At the HSE06 hybrid DFT level, a niobium-on-gallium substitution in wurtzite GaN (defect charge +1, electron spin 1/2, point symmetry ~C1) shows a sum of Ga atomic spin populations of 0.09 electrons, a sum of N atomic spin populations of 0.16 electrons and a sum of Nb atomic spin populations of 0.75 electrons.